DFT results

Formula  Case  Functional  Remark  Result
clean (100)-oriented TiN surface  tricarbonyl(trimethylenemethane)ruthenium adsorbed on a full inhibitor layer of 1,3-dimethylimidazol-2-ylidene (bound by IMe → C5H7N2* + ½ H2; 3.4 per nm²), cell footprint 1.78 nm²  optB88-vdW//r2SCAN+rVV10  not checked against measurements; its electronic state is in doubt  molecular adsorption energy (negative if bound) -0.88 eV
amorphous SiO2 with 4.1 OH per 100 Å² of surface  reaction [C4H12NSi]* + Mo(MeCp)(CO)2(NO) → [C4H12NSi]Mo(MeCp)(CO)(NO)* + CO (Mo(MeCp)(CO)2(NO) = dicarbonyl(methylcyclopentadienyl)(nitrosyl)molybdenum) at a full inhibitor layer of bis(dimethylamino)dimethylsilane (bound by SiMe2(NMe2)2 + H* → SiC4H12N* + C2H7N; 2.1 per nm²), less one molecule per cell,, at a gas pressure of 10 Pa, in a 1.45 nm² simulation cell  transition-state theory on HSE06-D3(BJ)//r2SCAN+rVV10  not checked against measurements; an unconfirmed saddle; one patch of a glass that a learned potential made; the reference layer relaxed to a lower form; the slab has a lower form; with estimated vibrations  log10 of the first-order rate constant for reaction of the adsorbed species, in s⁻¹, at 250 °C -10.9
amorphous HfO2 with 6.7 OH per 100 Å² of surface  reaction [C7H5O2]* + Hf(NMe2)4 → NMe2* + [C7H5O2]Hf(NMe2)3* (Hf(NMe2)4 = tetrakis(dimethylamido)hafnium) at a full inhibitor layer of benzoic acid (bound by PhCOOH + OH* → C7H5O2* + H2O; 5.0 per nm²), at a gas pressure of 10 Pa, in a 1.19 nm² simulation cell  transition-state theory on HSE06-D3(BJ)//r2SCAN+rVV10  not checked against measurements; from a constrained structure, not a true saddle; one patch of a glass that a learned potential made; the final products' energy is unknown; with estimated vibrations  log10 of the site-normalized net reaction rate in s⁻¹ at 150 °C, with competing channels neglected -81.1; log10 of the site-normalized net reaction rate in s⁻¹ at 250 °C, with competing channels neglected -67.1; log10 of the site-normalized net reaction rate in s⁻¹ at 350 °C, with competing channels neglected -57.5
bare W(110)  reaction [C4H7O]* + MoF6 → F* + [C4H7O]MoF5* at a full inhibitor layer of butanal (bound by butanal → C4H7O* + ½ H2; 4.0 per nm²), 1.48 nm² cell  optB88-vdW//r2SCAN+rVV10  not checked against measurements  final-state energy with products adsorbed, relative to reactants at infinite separation -1.37 eV
bare Cu(111)  H2O adsorbed on a full inhibitor layer of butanoic acid (bound by nPrCOOH → C4H7O2* + ½ H2; 6.1 per nm²), 1.48 nm² cell  RPBE//r2SCAN+rVV10  r2SCAN+rVV10 missed its lab check on layers' densities and losses; includes a rearrangement of the surface  molecular adsorption energy (negative if bound) 0.28 eV
clean ruthenium (0001) surface  reaction HfCp2Me2 → C12H15Hf* + H* (by C-H scission; HfCp2Me2 = bis(cyclopentadienyl)dimethylhafnium) at a full inhibitor layer of acetylacetone (enol) (bound by Hacac → C5H7O2* + ½ H2; 2.5 per nm²), at a gas pressure of 10 Pa, in a 1.57 nm² simulation cell  transition-state theory on optB88-vdW//r2SCAN+rVV10  not checked against measurements; assumes that the H is carried off; the inhibitors move aside, over an unknown barrier; with estimated vibrations  log10 of the site-normalized net reaction rate in s⁻¹ at 150 °C, with competing channels neglected -9.1; log10 of the site-normalized net reaction rate in s⁻¹ at 250 °C, with competing channels neglected -8.1; log10 of the site-normalized net reaction rate in s⁻¹ at 350 °C, with competing channels neglected -7.3
amorphous Si3N4 with 4.3 F and 4.3 NH per nm²  reaction N-H* + Hf(OtBu)4 → N-Hf(OtBu)3* + tBuOH (Hf(OtBu)4 = tetrakis(tert-butoxo)hafnium), 1.16 nm² cell, gas at 10 Pa  transition-state theory on HSE06-D3(BJ)//r2SCAN+rVV10  not checked against measurements; its edge-sharing tetrahedra may be unusually reactive; one patch of a glass that a learned potential made; the slab has a lower form  Ea,des of the gaseous product at 250 °C (Arrhenius) 0.63 eV; 250 °C desorption rate constant of the gaseous product, as log10(k/s⁻¹) 11.9